Calculated properties

An In atom (bonded to 4 O; to 5 O without the defect; 2.55 Å from the defect) at an O vacancy holding one H (charge +1; as H on metal; the missing O was bonded to 3 In and 1 Ga; nearest metals Ga at 1.9 Å, In at 2.3 Å, In at 2.4 Å, In at 2.5 Å and In at 3.0 Å) in low-density amorphous InGaZnO4 (5.53 g/cm³) was studied in r2SCAN meta-GGA (remark: not checked against measurements; a learned potential made the glass; without the cell's charged background, about 0.2 eV higher per unit of positive charge; with the core hole its sign may differ), where its ΔE_B(In 1s, initial state) with respect to the pristine-film In average equals 0.57 eV and its initial-state chemical shift of the In 1s XPS binding energy from the same atom's defect-free value equals 0.43 eV.

Vanadium incorporated on the Si sublattice in alpha-quartz SiO2 (most favourable atomic arrangement for each defect charge) was studied in DD-r²SCAN (remark: not checked against measurements), where its relaxation volume for q = -1, E_F at the VBM equals 16.6 Å3 and its trace of the relaxation volume tensor for q = -1, E_F at the CBM equals -4.1 Å3.

Re substituting for Mo at the Σ3 (111)[1-10] symmetric tilt grain boundary in bcc Mo (Re at one atom per 0.17 nm² of GB, loading along the GB normal at 0 K, no Poisson relaxation, 30-site bicrystal cell, narrowest dimension 4.5 Å, GB separation 14 Å, strain from clean bicrystal length L_0, σ > 0 in tension) was studied in RPBE, where its normal stress at 18% strain equals 33.2 GPa.

Al(acac)(CH3)2 on the Ru(10-15) surface (acac: acetylacetonate) was studied in rev-vdW-DF2 (remark: this method missed its lab check on binding energies; some starts fell apart, so it may be short-lived), where its ΔG_ads (harmonic approximation, 200 °C, 10 Pa) equals -1.36 eV, its ΔG_ads (harmonic approximation, 300 °C, 10 Pa) equals -1.03 eV and its ΔG_ads (harmonic approximation, 400 °C, 10 Pa) equals -0.70 eV.

NbCl5 adsorbed on amorphous HfO2 with 6.7 OH per nm² (coverage 0.84 per nm², intact) was studied in ωB97M-V//r²SCAN+rVV10 (remark: not checked against measurements; one small patch, and a learned potential made the glass; a bond of the surface opens), where its adsorption energy, defined as E(adsorbate/surface) − E(surface) − E(free adsorbate) equals -2.46 eV.